r2SCAN on r2SCAN+rVV10 geometries run on Ir(111)-(2×2) with 0.25 ML of O in fcc sites, surface Ir atom (bonded to 9 Ir, and to Cl of the adsorbate; 1.2 Å below the adsorbate-free surface's top heavy atom; one of 2 alike) beside reacted SiH2Cl2 (split into ClHSi (on Ir and O), OH (with O from the slab, with no bond to the surface) and Cl (on Ir)), adsorption density 0.98 nm⁻² (remark: other products may be lower) finished: Bader charge of Ir (ground state) = 0.08 e, Bader charge of Ir (with the core hole, counting its charge) = -0.08 e, range of the initial-state Ir 4f7/2 shifts over the like atoms (highest less lowest) = 0.08 eV